Calculated properties

1. TaNbO$_{5}$ (tantalum niobium oxide) (space group Pm), at 4.5 GPa: HSE06@PBE computed bandgap energy 3.80 eV
2. ferroelectric CsH$_{2}$PO$_{4}$, biaxial ε$_{∥}$ = -1.6%, (001) plane: PBE+D3(BJ) computed bandgap energy 5.55 eV